When the (113) surface of Pd6Si (Cmcm) is calculated with r2SCAN, the surface energy is 1.51 J/m2.
We ran r2SCAN on Fe2Co3Al (Cmmm, No. 65) (remark: 68% if the elements aren't told apart) and found that its surface area fraction of the dominant form on the equilibrium crystal shape is 36 %.
When Lu5S2 (C2/c, No. 15) is calculated with r2SCAN, the atomic volume is 23.4 A^3/atom.
We ran HSE06 on Ba2DyBiO6 (Fm-3m, No. 225) (remark: 4f levels left out) and found that its calculated direct gap Eg^dir is 3.75 eV and its calculated band-gap energy (incl. SOC) is 3.76 eV.